Simulation summary

## RuCoSrO5 (space group No. 14)
DFT-HSE06 results
calculated band-gap energy: 1.8 eV

## Li2GeTe3 (space group No. 9)
DFT-r2SCAN results
theoretical density: 4.26 g/cm³
E_compound − E_competing phases: 22 meV per atom
crystal binding energy relative to isolated atoms: 2.92 eV atom⁻¹